Relaxed structures from a DFT study of these cases:
- an O vacancy with Mg in place of Hf beside it near the interface of monoclinic HfO2(001) on amorphous SiO2
- an O vacancy near the interface of monoclinic HfO2(001) on amorphous SiO2

They can include metastable forms and reference structures, such as a clean host or a free molecule. Learned potentials proposed many of the starting structures, and made any amorphous part.

A periodic cell (Hf49MgO177Si39, charge +2), relaxed in r2SCAN:
266
Lattice="11.4649 0 0 0.1224 11.5557 0 0 0 26.6217" pbc="T T T"
O 10.505 1.809 0.127
O 0.545 4.051 0.06
O 2.894 8.597 0.081
O 7.962 8.825 0.136
O 3.467 11.295 0.103
O 1.151 6.721 0.162
O 6.211 4.128 0.349
O 2.821 2.272 0.531
O 9.675 5.281 0.534
O 0.619 9.302 0.491
O 7.471 0.236 0.657
Hf 5.699 11.38 0.727
O 5.474 7.006 0.776
Hf 3.567 6.754 0.975
Hf 10.034 8.991 0.973
Hf 0.813 2.21 1.221
Hf 7.825 4.455 1.277
Hf 9.156 0.748 1.415
Hf 4.775 3.154 1.391
Hf 2.445 10.066 1.537
Hf 0.177 5.565 1.567
Hf 6.869 7.95 1.685
O 1.234 0.284 1.786
O 3.689 4.866 1.79
O 8.365 2.652 1.866
O 5.936 9.702 1.942
O 10.677 7.328 2.012
O 5.533 1.429 2.401
O 10.181 10.663 2.419
O 0.971 3.755 2.547
O 7.801 6.138 2.487
O 3.353 8.347 2.582
O 8.665 8.64 2.743
O 10.868 1.723 2.753
O 1.758 6.26 2.789
O 3.926 10.944 2.775
O 6.369 3.989 2.886
O 10.369 5.076 3.231
O 8.186 0.513 3.32
O 3.593 2.812 3.253
O 1.295 9.698 3.27
O 5.941 7.537 3.523
Hf 0.389 11.522 3.644
Hf 7.214 2.256 3.723
Hf 2.689 4.587 3.686
Hf 9.55 6.935 3.708
Hf 4.906 9.32 3.757
Hf 4.048 1.018 4.037
Hf 10.921 3.323 4.148
Hf 1.846 7.906 4.12
Hf 8.732 10.26 4.109
Hf 6.383 5.658 4.197
O 2.01 0.735 4.425
O 4.392 5.335 4.522
O 6.729 9.973 4.518
O 8.924 2.976 4.572
O 11.3 7.519 4.562
O 5.942 1.265 5.092
O 1.369 3.59 5.107
O 8.286 5.881 5.144
O 10.61 10.503 5.056
O 3.725 8.194 5.189
O 11.209 1.417 5.332
O 2.129 6.038 5.409
O 9.014 8.34 5.385
O 4.448 10.683 5.373
O 6.685 3.733 5.492
O 3.679 2.017 5.932
O 1.446 8.95 5.919
O 10.565 4.354 5.968
O 8.358 11.267 5.987
O 6.025 6.566 6.095
Hf 1.669 1.682 6.262
Hf 10.936 8.585 6.314
Hf 6.362 10.918 6.324
Hf 8.57 4.006 6.39
Hf 3.999 6.319 6.388
Hf 9.994 0.386 6.713
Hf 5.393 2.682 6.761
Hf 0.853 5.025 6.76
Hf 7.775 7.302 6.787
Hf 3.198 9.602 6.754
O 2.247 11.405 7.073
O 4.473 4.491 7.184
O 11.395 6.811 7.226
O 6.814 9.085 7.174
O 9.087 2.21 7.251
O 10.959 10.25 7.632
O 1.744 3.319 7.714
O 6.334 0.999 7.753
O 8.636 5.621 7.794
O 4.119 7.907 7.834
O 0.188 1.257 7.892
O 2.513 5.891 8.04
O 9.442 8.146 8.013
O 4.878 10.48 7.976
O 7.136 3.555 8.181
O 2.101 9.236 8.497
O 8.962 0.043 8.648
O 4.349 2.357 8.588
O 11.207 4.65 8.612
O 6.764 6.997 8.764
Hf 1.178 11.05 8.872
Hf 8.032 1.807 8.995
Hf 3.403 4.163 8.956
Hf 10.315 6.459 9.029
Hf 5.78 8.776 8.99
Hf 4.819 0.532 9.325
Hf 0.294 2.827 9.304
Hf 9.512 9.729 9.318
Hf 7.203 5.18 9.499
Hf 2.572 7.522 9.47
O 2.849 0.143 9.736
O 7.507 9.583 9.793
O 5.199 4.793 9.918
O 0.562 7.141 9.92
O 9.758 2.232 10.091
O 11.384 9.935 10.126
O 2.109 3.129 10.288
O 6.751 0.772 10.396
O 0.597 0.971 10.361
O 9.079 5.322 10.405
O 4.478 7.687 10.512
O 2.92 5.534 10.587
O 5.247 10.193 10.577
O 9.696 7.888 10.696
O 7.476 3.245 10.923
O 4.452 1.566 11.139
O 2.139 8.908 11.068
O 11.376 3.871 11.207
O 9.278 10.676 11.358
Mg 10.493 0.628 11.47
Hf 2.309 1.209 11.479
O 6.803 6.09 11.536
Hf 9.435 3.672 11.64
Hf 4.798 5.867 11.578
Hf 0.106 8.392 11.575
Hf 7.112 10.409 11.683
Hf 6.182 2.047 11.929
Hf 3.813 9.558 11.921
Hf 1.626 4.631 12.014
O 1.457 6.861 12.325
Hf 8.459 7.037 12.398
O 7.449 8.704 12.407
O 10.197 10.068 12.368
O 2.947 11.196 12.462
O 5.184 3.83 12.59
O 2.646 2.924 12.816
O 0.455 0.793 12.855
O 9.52 1.997 13.008
O 7.478 0.58 13.065
O 5.472 10.623 13.11
O 9.31 4.976 13.163
O 3.348 5.578 13.213
O 10.507 7.145 13.158
O 3.751 8.086 13.277
Si 2.573 7.004 13.498
Si 4.073 3.12 13.571
O 0.471 4.836 13.607
O 4.898 1.641 13.691
O 0.86 9.781 13.814
Si 8.735 1.039 14.043
Si 10.608 5.668 13.954
Si 0.398 11.373 14.072
Si 4.954 0.072 14.313
O 8.077 7.041 14.371
O 10.125 11.385 14.665
O 1.7 7.408 14.832
O 3.881 3.625 15.041
O 3.674 11.261 14.963
Si 1.099 8.852 15.212
O 1.037 0.271 15.428
O 8.148 1.582 15.448
O 6.005 0.193 15.518
O 10.43 5.55 15.55
O 8.508 9.393 15.589
Si 8.063 7.79 15.776
O 11.057 8.988 15.776
Si 9.895 10.098 15.923
Si 2.518 11.145 16.062
O 2.13 9.579 16.216
Si 6.766 1.351 16.352
O 5.925 2.737 16.438
O 6.602 7.794 16.431
Si 4.529 3.587 16.517
O 4.723 5.133 16.898
O 9.015 7.146 16.935
Si 10.22 6.074 17.07
O 10.034 10.802 17.34
O 2.897 0.258 17.41
O 3.405 2.874 17.412
O 0.097 6.843 17.554
O 4.427 7.729 17.673
O 7.028 0.789 17.834
Si 5.942 8.315 17.806
O 6.215 9.9 17.872
Si 4.084 6.165 17.983
O 2.499 5.991 18.056
O 9.957 4.902 18.191
Si 2.887 1.627 18.287
O 1.365 1.829 18.733
Si 1.151 6.531 18.747
Si 6.922 11.031 18.797
Si 9.986 10.743 18.99
O 6.528 7.714 19.201
O 8.405 10.644 19.349
O 4.791 5.743 19.368
O 10.593 0.522 19.503
O 3.932 1.506 19.481
O 1.423 7.875 19.583
O 10.8 9.486 19.616
Si 10.627 4.557 19.669
O 0.549 5.388 19.714
Si 0.256 1.615 19.897
O 10.921 3.003 19.962
O 5.886 11.255 20.012
Si 6.022 6.476 20.114
O 7.261 5.48 20.324
Si 0.716 9.069 20.394
O 1.753 10.321 20.42
Si 4.739 0.772 20.665
O 9.703 5.006 20.909
O 1.059 1.149 21.248
O 5.735 1.824 21.359
Si 8.236 5.056 21.545
O 3.571 0.141 21.619
O 5.425 6.888 21.57
Si 2.09 11.385 21.614
O 0.457 8.625 21.941
O 5.185 4.252 22.021
O 7.703 3.605 22.104
Si 6.194 3.022 22.323
Si 4.999 5.743 22.635
O 8.216 6.204 22.706
O 1.61 10.693 23.022
O 3.504 5.845 23.169
Si 0.689 9.367 23.371
O 6.032 2.402 23.824
O 5.958 5.845 23.935
Si 7.363 6.601 24.037
O 10.711 9.76 23.962
O 10.142 0.666 24.344
O 7.105 8.167 24.296
O 11.206 2.957 24.43
O 1.723 4.583 24.375
O 1.333 8.433 24.542
O 8.244 10.433 24.544
O 3.54 1.388 24.596
Si 3.218 5.112 24.593
O 10.729 5.484 24.758
Si 9.785 10.747 24.822
Si 4.829 2.378 24.885
O 4.179 3.846 24.94
Si 0.33 4.322 25.068
Si 11.095 1.584 25.222
O 8.153 6.011 25.331
Si 7.267 9.404 25.334
O 1.141 1.07 25.701
O 3.438 6.13 25.773
Si 9.701 6.196 25.777
O 5.929 10.165 25.781
Si 2.781 1.068 25.99
O 10.15 7.708 26.01
Si 1.392 8.203 26.147
O 5.256 1.796 26.366
O 9.978 10.747 26.442

A periodic cell (Hf49MgO177Si39, charge +3, net moment 1 μB), relaxed in r2SCAN:
266
Lattice="11.4649 0 0 0.1224 11.5557 0 0 0 26.6217" pbc="T T T"
O 0.541 4.051 0.017
O 3.426 11.285 0.045
O 10.503 1.814 0.08
O 2.853 8.618 0.079
O 7.939 8.823 0.126
O 1.158 6.709 0.186
O 6.152 4.137 0.27
O 2.769 2.249 0.477
O 9.646 5.242 0.519
O 0.551 9.298 0.452
O 7.361 0.309 0.636
O 5.438 6.982 0.736
Hf 5.467 11.363 0.794
Hf 3.525 6.74 0.917
Hf 9.986 8.951 0.967
Hf 0.797 2.201 1.18
Hf 7.766 4.434 1.206
Hf 4.725 3.172 1.337
Hf 9.215 0.744 1.41
Hf 0.134 5.535 1.55
Hf 2.357 10.046 1.529
O 8.279 2.591 1.748
O 3.603 4.853 1.721
Hf 6.826 7.916 1.658
O 1.181 0.275 1.766
O 5.875 9.664 1.882
O 10.639 7.309 1.992
O 5.497 1.39 2.313
O 7.746 6.1 2.437
O 10.15 10.633 2.401
O 0.912 3.712 2.522
O 3.279 8.326 2.55
O 10.783 1.685 2.701
O 8.621 8.61 2.716
O 3.914 10.948 2.657
O 6.305 3.952 2.795
O 1.683 6.219 2.798
O 8.134 0.486 3.236
O 3.556 2.789 3.194
O 10.329 5.057 3.204
O 1.241 9.681 3.253
O 5.891 7.52 3.485
Hf 0.332 11.5 3.647
Hf 7.146 2.229 3.662
Hf 2.623 4.561 3.669
Hf 9.503 6.909 3.693
Hf 4.839 9.28 3.718
Hf 3.968 1.002 4.009
Hf 10.864 3.3 4.125
Hf 6.325 5.621 4.143
Hf 1.779 7.869 4.112
Hf 8.665 10.239 4.085
O 1.953 0.689 4.406
O 6.655 9.974 4.437
O 8.856 2.97 4.473
O 4.328 5.319 4.45
O 11.233 7.493 4.56
O 5.861 1.25 5.007
O 10.549 10.488 5.048
O 1.312 3.566 5.077
O 8.225 5.866 5.091
O 3.649 8.179 5.136
O 11.158 1.403 5.306
O 4.361 10.661 5.311
O 6.603 3.709 5.375
O 2.067 6.009 5.394
O 8.954 8.331 5.361
O 3.596 1.989 5.875
O 10.493 4.328 5.923
O 1.366 8.937 5.9
O 8.274 11.254 5.908
O 5.964 6.514 6.033
Hf 1.598 1.658 6.271
Hf 8.482 3.989 6.317
Hf 3.939 6.28 6.341
Hf 10.858 8.562 6.324
Hf 6.278 10.904 6.267
Hf 9.909 0.357 6.692
Hf 5.313 2.676 6.698
Hf 7.701 7.293 6.749
Hf 3.107 9.591 6.726
Hf 0.773 4.976 6.754
O 8.981 2.181 7.127
O 4.358 4.451 7.127
O 6.694 9.058 7.058
O 2.188 11.405 7.101
O 11.348 6.791 7.225
O 6.21 0.98 7.659
O 1.652 3.274 7.694
O 8.567 5.594 7.738
O 4.007 7.883 7.729
O 10.899 10.222 7.655
O 0.092 1.211 7.912
O 4.784 10.46 7.938
O 7.017 3.554 8.001
O 2.438 5.836 8.022
O 9.38 8.13 8.015
O 8.836 0.023 8.511
O 4.244 2.331 8.525
O 2.011 9.207 8.496
O 11.128 4.613 8.584
O 6.661 6.986 8.651
Hf 7.914 1.798 8.891
Hf 5.672 8.753 8.902
Hf 1.089 11.038 8.912
Hf 3.303 4.119 8.953
Hf 10.239 6.43 9.002
Hf 4.71 0.523 9.298
Hf 0.145 2.763 9.346
Hf 9.48 9.781 9.338
Hf 7.086 5.155 9.37
Hf 2.479 7.451 9.369
O 7.448 9.462 9.639
O 2.76 0.033 9.806
O 5.088 4.878 9.796
O 9.591 2.357 9.911
O 0.514 6.974 9.94
O 11.332 9.918 10.217
O 6.61 0.817 10.28
O 1.982 3.096 10.286
O 8.956 5.325 10.348
O 4.378 7.704 10.321
O 0.491 0.92 10.465
O 7.267 3.308 10.616
O 2.83 5.523 10.626
O 5.19 10.156 10.559
O 9.648 7.865 10.757
O 4.298 1.642 11.054
O 2.055 8.777 11.091
O 9.07 10.901 11.147
O 11.188 3.812 11.219
Hf 7.206 10.401 11.423
Hf 9.165 3.682 11.48
Hf 4.74 5.916 11.534
O 6.733 6.144 11.476
Hf 2.304 1.124 11.558
Hf 0.089 8.117 11.665
Mg 10.866 11.398 11.742
Hf 6.031 2.162 11.816
Hf 3.74 9.388 11.787
Hf 1.473 4.531 11.959
Hf 8.356 7.082 12.412
O 7.353 8.76 12.427
O 5.096 3.981 12.458
O 3.324 11.14 12.508
O 1.475 6.758 12.564
O 6.158 0.099 12.846
O 2.568 2.938 12.774
O 10.795 9.678 12.789
O 3.981 7.666 12.944
O 0.721 0.548 12.956
O 7.849 2.405 13.048
O 10.453 6.885 13.089
O 9.224 4.758 13.158
O 3.323 5.29 13.311
Si 3.907 3.505 13.545
O 0.411 4.645 13.614
Si 2.725 6.807 13.582
O 4.842 1.981 13.687
O 9.392 0.716 13.856
Si 10.516 5.432 13.93
O 1.519 9.696 14.071
Si 5.405 0.556 14.191
Si 0.996 11.276 14.309
Si 8.252 1.698 14.444
O 8.15 7.006 14.393
O 2.321 7.368 15.043
O 6.778 0.963 15.127
O 3.703 3.586 15.121
O 4.653 11.19 15.128
O 11.064 11.117 15.175
O 1.99 0.409 15.271
O 10.361 5.291 15.534
Si 1.761 8.833 15.469
O 9.214 9.147 15.532
Si 8.377 7.753 15.798
O 8.375 2.429 15.903
Si 10.526 9.868 16.12
Si 3.306 11.22 16.075
O 0.328 8.837 16.199
O 2.857 9.68 16.318
O 6.933 8.017 16.451
Si 6.956 1.924 16.597
O 5.811 3.018 16.604
Si 4.356 3.79 16.561
O 4.561 5.371 16.7
O 9.17 6.958 16.984
Si 10.321 5.827 17.064
O 3.547 0.499 17.388
O 0.292 6.473 17.434
O 3.344 3.141 17.62
O 4.662 7.886 17.63
O 10.203 10.479 17.556
Si 6.175 8.469 17.79
O 6.343 10.075 17.798
O 6.994 1.007 17.878
Si 4.24 6.352 17.951
O 10.041 4.747 18.27
O 2.702 6.231 18.321
Si 3.05 1.728 18.352
O 1.491 1.538 18.678
Si 1.196 6.506 18.773
Si 6.939 11.19 18.799
O 5.166 5.774 19.135
Si 9.997 10.743 19.136
O 6.712 7.888 19.221
O 8.399 10.86 19.393
O 10.641 0.54 19.523
O 1.153 7.935 19.492
O 3.962 1.725 19.662
Si 10.76 4.491 19.74
O 0.645 5.381 19.784
Si 0.394 1.528 19.885
O 5.833 11.324 19.949
O 11.182 2.969 19.98
Si 6.231 6.57 20.048
O 10.634 9.55 20.012
O 7.48 5.613 20.34
Si 0.634 9.05 20.504
O 1.75 10.237 20.484
Si 4.762 0.82 20.729
O 9.832 4.89 21.002
O 1.153 1.093 21.267
O 5.836 1.756 21.472
O 5.459 6.875 21.453
O 3.623 0.079 21.632
Si 8.356 5.081 21.591
Si 2.144 11.315 21.645
O 5.208 4.23 21.911
O 0.502 8.531 22.038
O 7.732 3.656 22.125
Si 6.235 3.049 22.337
Si 5.019 5.726 22.511
O 8.311 6.225 22.765
O 3.53 5.837 23.068
O 1.66 10.648 23.067
Si 0.725 9.337 23.42
O 5.975 5.807 23.821
O 6.04 2.511 23.867
Si 7.349 6.59 24.032
O 10.773 9.779 24.054
O 10.091 0.68 24.328
O 1.682 4.702 24.319
O 7.02 8.145 24.322
O 11.249 2.953 24.376
O 3.525 1.405 24.539
Si 3.203 5.171 24.516
O 8.251 10.373 24.486
O 1.343 8.363 24.556
O 10.661 5.451 24.736
Si 9.764 10.757 24.811
Si 4.793 2.421 24.867
O 4.096 3.87 24.925
Si 0.321 4.337 25.024
Si 11.089 1.589 25.167
Si 7.259 9.396 25.323
O 8.087 6.003 25.367
O 1.114 1.019 25.636
O 3.437 6.212 25.678
Si 9.655 6.164 25.769
O 5.989 10.263 25.809
Si 2.747 1.063 25.916
O 10.116 7.673 26.004
Si 1.362 8.184 26.152
O 5.184 1.804 26.347
O 9.842 10.792 26.461

A periodic cell (Hf49MgO177Si39, charge +3, net moment 1 μB), relaxed in r2SCAN:
266
Lattice="11.4649 0 0 0.1224 11.5557 0 0 0 26.6217" pbc="T T T"
O 0.553 4.049 0.035
O 10.509 1.782 0.125
O 2.847 8.486 0.11
O 8.04 8.782 0.105
O 3.46 11.262 0.077
O 6.242 4.112 0.363
O 9.68 5.245 0.509
O 0.622 9.316 0.456
O 2.824 2.246 0.561
O 5.536 7.027 0.621
O 7.471 0.209 0.664
Hf 5.698 11.365 0.754
Hf 10.049 9.015 1.016
Hf 3.695 6.782 1.097
Hf 0.816 2.185 1.215
Hf 7.846 4.425 1.296
Hf 9.154 0.734 1.414
Hf 4.802 3.139 1.421
Hf 2.441 10.055 1.532
Hf 0.144 5.519 1.574
Hf 6.898 7.926 1.664
O 1.242 0.264 1.79
O 8.381 2.622 1.871
O 3.815 4.897 1.867
O 5.975 9.675 1.946
O 10.687 7.314 2
O 5.541 1.413 2.415
O 10.191 10.636 2.414
O 0.973 3.749 2.533
O 7.808 6.128 2.476
O 3.37 8.344 2.572
O 1.776 6.267 2.679
O 8.668 8.62 2.741
O 3.95 10.927 2.748
O 10.88 1.7 2.752
O 6.393 3.958 2.898
O 3.582 2.8 3.249
O 10.363 5.053 3.193
O 8.195 0.489 3.314
O 1.297 9.68 3.253
O 5.872 7.474 3.431
Hf 7.227 2.231 3.744
Hf 2.695 4.579 3.678
Hf 9.552 6.924 3.717
Hf 0.4 11.516 3.66
Hf 4.92 9.308 3.756
Hf 4.05 1.007 4.044
Hf 1.833 7.894 4.123
Hf 8.729 10.245 4.126
Hf 10.926 3.298 4.156
Hf 6.381 5.634 4.199
O 2.016 0.712 4.428
O 4.393 5.286 4.547
O 6.732 9.922 4.524
O 8.933 2.965 4.569
O 11.3 7.498 4.562
O 5.938 1.254 5.085
O 1.372 3.582 5.099
O 8.282 5.879 5.127
O 10.614 10.498 5.065
O 3.713 8.193 5.165
O 11.215 1.416 5.329
O 2.121 6.033 5.37
O 9.024 8.331 5.384
O 4.448 10.677 5.359
O 6.694 3.726 5.498
O 3.677 2.017 5.924
O 10.564 4.363 5.943
O 1.435 8.945 5.906
O 8.347 11.268 5.954
O 6.015 6.591 6.053
Hf 1.668 1.688 6.271
Hf 10.926 8.582 6.34
Hf 6.353 10.912 6.33
Hf 8.573 3.998 6.401
Hf 3.996 6.303 6.379
Hf 9.98 0.376 6.719
Hf 3.187 9.6 6.748
Hf 5.387 2.685 6.769
Hf 0.843 5.018 6.766
Hf 7.767 7.3 6.793
O 2.242 11.408 7.073
O 9.077 2.203 7.232
O 4.492 4.504 7.209
O 11.392 6.812 7.228
O 6.814 9.086 7.168
O 6.304 0.995 7.732
O 1.737 3.315 7.711
O 10.959 10.241 7.67
O 8.631 5.618 7.779
O 4.089 7.906 7.795
O 0.181 1.254 7.892
O 2.51 5.875 8.029
O 9.424 8.152 8.027
O 4.863 10.471 7.963
O 7.129 3.546 8.191
O 2.081 9.24 8.501
O 8.891 0.02 8.554
O 4.337 2.367 8.583
O 11.185 4.639 8.585
O 6.729 6.969 8.721
Hf 1.184 11.077 8.87
Hf 8.023 1.799 9
Hf 3.405 4.166 8.985
Hf 10.279 6.451 9.027
Hf 5.753 8.761 8.976
Hf 4.797 0.538 9.319
Hf 0.276 2.83 9.314
Hf 2.58 7.509 9.439
Hf 9.453 9.763 9.369
Hf 7.164 5.174 9.513
O 2.826 0.162 9.715
O 7.474 9.486 9.805
O 0.577 7.06 9.907
O 9.745 2.274 10.029
O 5.177 4.799 9.96
O 11.38 9.89 10.156
O 2.098 3.128 10.296
O 6.697 0.793 10.364
O 0.563 0.952 10.384
O 9.046 5.312 10.393
O 4.486 7.686 10.438
O 2.907 5.551 10.622
O 5.23 10.195 10.557
O 9.71 7.849 10.704
O 7.458 3.242 10.938
O 4.42 1.571 11.129
O 2.154 8.818 11.087
O 9.099 10.957 11.146
O 11.36 3.88 11.192
Hf 2.298 1.198 11.501
O 6.767 6.147 11.545
Mg 10.515 0.579 11.572
Hf 9.419 3.657 11.625
Hf 4.761 5.906 11.637
Hf 0.15 8.217 11.574
Hf 7.139 10.441 11.655
Hf 6.145 2.054 11.933
Hf 3.849 9.514 11.901
Hf 1.617 4.592 12.04
O 10.761 10.098 12.208
O 1.464 6.8 12.418
Hf 8.435 7.036 12.423
O 2.963 11.147 12.403
O 7.64 8.807 12.469
O 5.177 3.829 12.617
O 2.637 2.906 12.829
O 0.55 0.871 12.922
O 9.55 1.974 12.986
O 7.445 0.628 13.07
O 3.909 7.865 13.109
O 5.475 10.6 13.109
O 9.275 4.951 13.157
O 10.499 7.101 13.155
O 3.32 5.473 13.276
Si 2.634 6.946 13.537
Si 4.056 3.123 13.597
O 0.43 4.774 13.614
O 4.851 1.62 13.682
Si 8.736 1.044 14.024
Si 10.576 5.617 13.955
O 1.057 9.89 13.954
Si 0.515 11.449 14.146
Si 4.944 0.052 14.312
O 8.026 7.014 14.385
O 10.176 11.349 14.598
O 1.882 7.507 14.874
O 3.675 11.17 14.96
O 3.866 3.585 15.082
Si 1.191 8.908 15.298
O 8.178 1.564 15.445
O 5.994 0.222 15.513
O 1.099 0.381 15.52
O 10.4 5.531 15.547
O 8.539 9.376 15.531
O 11.095 8.949 15.729
Si 8.048 7.795 15.778
Si 9.932 10.065 15.87
Si 2.567 11.194 16.128
Si 6.778 1.372 16.339
O 5.967 2.779 16.416
O 2.109 9.656 16.396
Si 4.572 3.629 16.531
O 6.607 7.841 16.469
O 4.756 5.19 16.871
O 9.012 7.159 16.928
Si 10.206 6.078 17.059
O 10.051 10.782 17.283
O 3.053 0.357 17.403
O 3.48 2.977 17.503
O 0.093 6.841 17.526
O 4.407 7.762 17.664
O 7.026 0.824 17.826
Si 5.917 8.358 17.832
O 6.185 9.944 17.894
O 2.488 5.996 18.018
Si 4.074 6.194 17.963
O 9.935 4.912 18.178
Si 2.936 1.702 18.311
O 1.384 1.85 18.674
Si 1.145 6.534 18.721
Si 6.923 11.073 18.796
Si 9.996 10.756 18.933
O 6.452 7.772 19.257
O 8.417 10.67 19.309
O 10.615 0.536 19.427
O 4.743 5.777 19.371
O 3.917 1.572 19.555
Si 10.608 4.566 19.649
O 1.427 7.882 19.551
O 10.805 9.501 19.571
O 0.525 5.41 19.702
Si 0.268 1.635 19.831
O 10.923 3.015 19.922
O 5.913 11.327 20.029
Si 5.946 6.518 20.15
O 7.196 5.533 20.348
Si 0.72 9.085 20.345
O 1.761 10.334 20.384
Si 4.738 0.803 20.702
O 9.658 4.991 20.88
O 1.071 1.178 21.184
O 5.698 1.852 21.447
Si 8.203 5.094 21.532
O 3.568 0.131 21.628
O 5.334 6.893 21.617
Si 2.082 11.412 21.568
O 0.449 8.65 21.897
O 7.628 3.676 22.126
O 5.059 4.274 22.114
Si 6.133 3.081 22.373
Si 4.955 5.775 22.725
O 8.239 6.251 22.688
O 1.548 10.757 22.977
Si 0.671 9.409 23.311
O 3.528 5.97 23.419
O 6.021 2.494 23.894
O 6.003 5.833 23.957
Si 7.385 6.627 24.015
O 10.687 9.713 23.955
O 10.159 0.626 24.333
O 1.712 4.486 24.311
O 7.1 8.185 24.277
O 11.185 2.907 24.418
O 1.392 8.525 24.48
O 8.231 10.445 24.549
O 3.541 1.453 24.62
Si 3.135 5.095 24.723
O 10.694 5.411 24.692
Si 9.78 10.721 24.81
Si 4.827 2.43 24.951
Si 0.317 4.271 25.029
O 4.175 3.907 25.114
Si 11.098 1.544 25.22
O 8.176 6.067 25.323
Si 7.277 9.397 25.333
O 1.148 1.057 25.714
Si 9.723 6.133 25.745
O 5.939 10.121 25.829
Si 2.788 1.063 25.998
O 3.022 6.004 26.035
O 10.227 7.658 26.001
Si 1.371 8.248 26.065
O 5.258 1.785 26.403
O 9.979 10.72 26.434
O 0.809 6.749 26.5
